When PSF3 (space group Pmn21) (at 1.5 GPa) is calculated with HSE06+D3, the lowest optical phonon at the zone centre (negative if imaginary) is 51.90 cm⁻¹.
We ran DFT-r2SCAN on Cs2MoOBr5 (space group I4mm) (-3% biaxial strain in the (001) plane) and found that its lowest optical phonon at the zone centre (negative if imaginary) is 16.99 cm⁻¹.
When wurtzite GaAs (space group P63mc) (+3% biaxial strain in the (11-20) plane) is calculated with DFT-r2SCAN, the lowest optical phonon at the zone centre (negative if imaginary) is 63.72 cm⁻¹.
When CuNiRhZr (space group Pmmm) (uniaxially strained by +4.5% along [001], zero transverse strain) is calculated with DFT-HSE06, the lowest optical phonon at the zone centre (negative if imaginary) is 128.2 cm⁻¹.
We ran DFT-HSE06 on Zn3Cu2Pt (space group P4/mmm) and found that its lowest optical phonon at the zone centre (negative if imaginary) is 80.47 cm⁻¹.
When Mg2Ba2As2O (space group I4/mmm) is calculated with DFT-r2SCAN, the lowest optical phonon at the zone centre (negative if imaginary) is 69.37 cm⁻¹.
When HgPb2STe2 (space group Imm2) is calculated with DFT (LDA), the lowest optical phonon at the zone centre (negative if imaginary) is -30.86 cm⁻¹.
When La2LuScO6 (space group P-6m2) is calculated with DFT-r2SCAN, the lowest optical phonon at the zone centre (negative if imaginary) is 83.74 cm⁻¹, the mean electronic relative permittivity is 3.573, the long-wavelength refractive index (mean over directions) is 1.890 and the birefringence (extraordinary less ordinary index) is 0.248.
When Sr2AlNbO6 (space group Fm-3m) (-0.8% uniaxial strain along [110]) is calculated with DFT-r2SCAN, the lowest optical phonon at the zone centre (negative if imaginary) is 28.35 cm⁻¹, the mean electronic relative permittivity is 4.238 and the long-wavelength refractive index (mean over directions) is 2.059.
When BaCaSiBi (space group Pmmm) is calculated with PET-OMAD-S (machine-learned potential), the lowest optical phonon at the zone centre (negative if imaginary) is 56.62 cm⁻¹.
We ran DFT-HSE06 on CuRhZrSc (space group F-43m) (+2.25% equibiaxial strain in (001)) and found that its lowest optical phonon at the zone centre (negative if imaginary) is 56.93 cm⁻¹.
We ran DFT-r2SCAN on Al2Se2Te (space group I41md) and found that its lowest optical phonon at the zone centre (negative if imaginary) is 49.37 cm⁻¹, its mean electronic relative permittivity is 5.317, its long-wavelength refractive index (mean over directions) is 2.306 and its birefringence (extraordinary less ordinary index) is -0.063.
We ran PET-MAD-S 1.6 (machine-learned potential) on Pt2W (space group I4/mmm) (in the unit cell of TaPt2) and found that its lowest optical phonon at the zone centre (negative if imaginary) is 80.87 cm⁻¹.
When HgZn4Te5 (space group R3m) is calculated with DFT-r2SCAN, the lowest optical phonon at the zone centre (negative if imaginary) is 20.83 cm⁻¹.
When AlZnBO4 (space group I-4) (-1.6% equibiaxial strain in (001)) is calculated with DFT-PBEsol, the lowest optical phonon at the zone centre (negative if imaginary) is 185.4 cm⁻¹, the mean electronic relative permittivity is 3.171, the long-wavelength refractive index (mean over directions) is 1.781 and the birefringence (extraordinary less ordinary index) is 0.003.
When Cu3GeN (space group Pm-3m) is calculated with PET-OMat-S (machine-learned potential), the lowest optical phonon at the zone centre (negative if imaginary) is -69.24 cm⁻¹.